{"formula": "C4H4I2", "sg": "No. 2", "xc": "MS-PBEl", "remark": "doubtful: it includes the strain energy of another functional's geometry", "formation energy [eV per atom]": 0.11}
{"formula": "Ta2Nb2SiC2", "sg": "No. 160", "xc": "vdW-DF2", "remark": "doubtful: it includes the strain energy of another functional's geometry", "formation energy [eV per atom]": -0.31}
{"formula": "Ba5Bi4", "sg": "Cmce", "xc": "r²SCAN", "formation energy [eV per atom]": -1.18}
{"formula": "MnCo3Pd", "sg": "No. 44", "xc": "GGA-PBEsol", "remark": "doubtful", "formation energy [eV per atom]": 0.10}
{"formula": "InCu2Sn4", "sg": "R-3m", "xc": "r²SCAN", "formation energy [eV per atom]": 0.07}
{"formula": "Hg3Al2Se6", "sg": "R3", "xc": "MACE-MPA-0 (machine-learned potential)", "formation energy [eV per atom]": -0.48}
{"formula": "Pb2Hg2S3Se", "sg": "No. 160", "xc": "MACE-MPA-0+D3(BJ) (machine-learned potential)", "formation energy [eV per atom]": -0.36}
{"formula": "PtLi", "sg": "No. 59", "xc": "RPA@r2SCAN", "remark": "doubtful: it includes the strain energy of another functional's geometry", "formation energy [eV per atom]": -0.38}
{"formula": "Bi2AsS2", "sg": "No. 12", "xc": "r²SCAN", "formation energy [eV per atom]": -0.28}
{"formula": "HfMoCN", "sg": "No. 160", "xc": "r²SCAN", "formation energy [eV per atom]": -0.92}
{"formula": "GdAgGe", "sg": "No. 194", "xc": "PET-OMat-S (machine-learned potential)", "formation energy [eV per atom]": -0.60}
{"formula": "Ba2Zn2PSbO", "sg": "No. 8", "xc": "SevenNet-0+D3(BJ) (machine-learned potential)", "remark": "doubtful: it relaxed to a cell whose proportions differ from the given one's by over 8%", "formation energy [eV per atom]": -1.14}
{"formula": "Pb4SSe2Te", "sg": "I-42m", "xc": "rSCAN", "remark": "doubtful: it includes the strain energy of another functional's geometry", "formation energy [eV per atom]": -0.39}
{"formula": "Na2BrI", "sg": "R-3m", "xc": "LDA", "formation energy [eV per atom]": -1.67}
{"formula": "W3VSi8", "sg": "No. 65", "xc": "GGA-PBEsol", "formation energy [eV per atom]": -0.47}
{"formula": "Pd5SnPb", "sg": "P4/mmm", "xc": "PET-OMAD-S (machine-learned potential)", "formation energy [eV per atom]": -0.37}
{"formula": "AuCuS", "sg": "Cmcm", "xc": "LDA", "remark": "doubtful: it includes the strain energy of another functional's geometry", "formation energy [eV per atom]": -0.08}
{"formula": "CuNCO", "sg": "No. 8", "xc": "LDA", "remark": "doubtful: it includes the strain energy of another functional's geometry", "formation energy [eV per atom]": -0.37}
{"formula": "HfSn2Se3S3", "sg": "No. 146", "xc": "RPA@r2SCAN", "formation energy [eV per atom]": -0.83}
{"formula": "WGaI6", "sg": "No. 216", "xc": "WC", "formation energy [eV per atom]": -0.33}
{"formula": "Sr2IrPtSi2", "sg": "No. 115", "xc": "GGA-PBEsol", "formation energy [eV per atom]": -0.76}
{"formula": "MgSO", "sg": "No. 44", "xc": "MS1", "formation energy [eV per atom]": -1.33}
{"formula": "GeSn10C3", "sg": "No. 160", "xc": "PET-MAD-S 1.6 (machine-learned potential)", "remark": "doubtful: it includes the strain energy of another functional's geometry", "formation energy [eV per atom]": 0.63}
{"formula": "BaB2PbO6", "sg": "No. 148", "xc": "SevenNet-0 (machine-learned potential)", "formation energy [eV per atom]": -2.19}